| formula | case | theory | remark | result |
|---|---|---|---|---|
| loss of neutral O2CH from gas-phase Ga(O2CH)⁺ to give Ga⁺ | - | ωB97M-V//ωB97X-D3(BJ) | not checked against measurements | E_diss at 0 K 1.37 eV |
| cleavage of the C2F3–H bond in gas-phase C2HF3 | parent molecule: trifluoroethylene | B2GP-PLYP-D3(BJ)//ωB97X-D3(BJ) | not checked against measurements | bond dissociation energy (BDE) at 0 K 4.98 eV |
| (101)-oriented α-cristobalite SiO2 with a single-silanol surface concentration of 4.9 × 10¹⁴ cm⁻² | C atom (in C9H17HfN2; bonded to 3 H and N; one of 4 alike) of the adsorbed product of the step O-H* + HfCp(NMe2)3 → O-Hf(C5H5)(NMe2)2* + HNMe2, adsorbate coverage of 0.61 per nm² | r2SCAN ΔSCF on r2SCAN+rVV10 geometries | its lab check passed, but had no case like this; the product may have lower forms | BE(C 1s) relative to E_vac of the surface prior to adsorption (single-line experimental calibration) 291.12 eV |
| gaseous TiClI | name: chloroiodotitanium | r2SCAN-D4//ωB97X-D3(BJ) | not checked against measurements; a ground state's spin is unsure; probably a little low, as the bonds to iodine come out too short | vertical detachment energy of the anion 1.76 eV |
| adatom of oxygen on the (110)-oriented tungsten surface | 1.8 oxygen atoms per square nanometre, energetically most favourable site | r2SCAN+rVV10 on rescaled rev-vdW-DF2 geometries | the same calculation in rev-vdW-DF2 missed its lab check on pure metals | E_ads(O) vs. H2O(g) − H2(g) (exothermic if < 0) -2.01 eV |
| gaseous BCl⁻ | doublet, anion of: boron monochloride | ωB97X-D3(BJ) | more diffuse functions might bind the anion more; the ion is at best metastable | distance between the boron and chlorine atoms 1.890 angstrom |
| CHNC(CH3)NC adsorbed on Co/Si-terminated CoSi(100) | - | r2SCAN+rVV10//rev-vdW-DF2 | the same calculation in rev-vdW-DF2 missed its lab check; the slab's lower magnetic state isn't used | formation energy taking CH4(g), NH3(g) and H2(g) as reference states 6.29 eV |
| reaction SeHF(g) + e⁻ → SeF⁺(g) + H(g) + 2e⁻ | - | PBE0-D3(BJ)//ωB97X-D3(BJ) | not checked against measurements | thermochemical threshold at 0 K 12.76 eV |
| Si(100)-(2×1) with one OH and one H per dimer, all OH on the same side of the dimer row | reaction O-H* + GaMe3 → O-GaMe2* + CH4 (first ligand exchange), slab model with a 1.18 nm² lateral cell | transition-state theory on HSE06-D3(BJ)//r2SCAN+rVV10 | r2SCAN+rVV10 missed its lab check on barriers | log10 of the reaction rate per free site in s⁻¹ from the gas at 1 Torr and 100 °C 0.5; log10 of the reaction rate per free site in s⁻¹ from the gas at 1 Torr and 200 °C 0.4; log10 of the reaction rate per free site in s⁻¹ from the gas at 1 Torr and 300 °C 0.4; log10 of the reaction rate per free site in s⁻¹ from the gas at 1 Torr and 400 °C 0.4; base-10 logarithm of the rate constant (s⁻¹) at 100 °C, with the adsorbed state as the initial state 2.3; base-10 logarithm of the rate constant (s⁻¹) at 200 °C, with the adsorbed state as the initial state 4.6 |
| CH3C(O)NC/Rh(111) | - | rev-vdW-DF2 | this method missed its lab check | reaction energy of formation from gaseous CH4, NH3, H2O and H2 3.27 eV |
| amorphous InGaO_x (In/Ga = 2/1) | Ga atom (with a share of the trapped electrons; neighbours O at 1.86, 1.89 and 1.90 Å; nearest metal In at 2.64 Å; 2.92 Å from the defect) at an O vacancy holding one H (charge -1; as H on metal; the missing O was bonded to 2 In and 1 Ga; nearest metals In at 1.8 Å, In at 2.2 Å, Ga at 2.9 Å, Ga at 3.2 Å and Ga at 3.2 Å) | HSE06 ΔSCF on r2SCAN geometries | not checked against measurements; a learned potential made the glass; it may ionize in a larger cell; metals trap two of the electrons, and in HSE06 such forms are almost never as stable as charge +1; without the cell's charged background, about 0.2 eV higher per unit of positive charge | Ga 2p BE shift vs. mean Ga BE of the defect-free film -0.72 eV |
| S-substitutional F in freestanding ML 2H-WS2 | - | r2SCAN+rVV10 | a lower bound, as the guest's own compounds aren't counted; not checked against measurements | formation energy in charge state 0, W-rich conditions, with F in equilibrium with F2 gas -1.52 eV; formation energy in charge state 0, S-rich conditions, with F in equilibrium with F2 gas -0.24 eV |